Q: What does r²SCAN+rVV10 give for the etch step (*N)SiF3 + HF(g) + NH3(g) → *NH + NH3(g) + SiF4(g) (HF breaking the last Si-N back bond, with NH3 as the proton's relay; once the site has reacted with 2 HF) on F/NH-terminated a-Si3N4 (4.3 F/nm², 4.3 NH/nm²) (at the Si atom initially coordinated to three F at 1.57, 1.58 and 1.58 Å and one N at 1.67 Å, breaking the 1.67 Å bond, 1.16 nm² supercell) (remark: its edge-sharing tetrahedra may be unusually reactive; one patch of a glass that a learned potential made; one site of one small amorphous model; the surface is metastable, as it has a lower form)?
A: The equilibrium length of the product's new N-H bond is 1.01 Å.